Computed values

When interstitial B at the coincidence interface of tetragonal MoSi2(110) with Ti(0001) (one solute atom per 0.71 nm², matched at 4:9 surface cells, rotated by 0.1°, Ti strained by 2.8% and 2.5%) is calculated with DFT-r2SCAN (remark: this method missed its lab check; an idealized interface, with no sites tried inside the Ti; a lower, rearranged form isn't counted; the conductor would break within itself first), the Rice-Wang embrittlement energy per solute atom, signed negative for embrittlers and positive for cohesion enhancers, solute ending up on the Ti fracture surface is -0.36 eV and the areal change in interface separation energy caused by the solute, solute left on the Ti surface is -0.08 J/m². When a ferroelectric Pca2_1 ZrO2(001) film sandwiched between W(110) electrodes under short-circuit conditions (8 cation planes thick, bcc W strained to fit the film, abrupt single-domain model, polarization counted from cubic fluorite, with 1/2 O added for each outermost cation at its top interface, polarized toward the top interface) is calculated with PBEsol on r²SCAN+rVV10 geometries (remark: not checked against measurements; includes any change in the interface's reconstruction), the energy relative to the stoichiometric interface (O2 reference at 0 K, uncorrected) is -4.04 eV per O added.